{"formula": "alpha-Al2O3", "sg": "R-3c", "case": "Ca-for-Al substitution adjacent to the Cu interstitial, spin-1/2 center with charge +1 and roughly C1 symmetry", "xc": "HSE06", "net spin on all the Al atoms [electrons]": -0.01, "net spin on all the Ca atoms [electrons]": 0.00, "net spin on all the Cu atoms [electrons]": 0.70, "net spin on all the O atoms [electrons]": 0.30}
{"formula": "wurtzite AlN", "case": "Pd-for-Al substitution, charge state -1, S = 1, approximately Cs symmetry", "xc": "r2SCAN on HSE06 geometries", "net spin on all the Al atoms [electrons]": 0.07, "net spin on all the N atoms [electrons]": 0.83, "net spin on all the Pd atoms [electrons]": 1.10}